compound  system  method  shortest adsorbate–surface C–Cu distance [Å]  largest Δd(C-H) on adsorption [Å]
CH4 adsorbed on the clean Cu(110) surface  intact molecule, surface coverage 0.93 nm^-2  r2SCAN+rVV10  2.78  0.008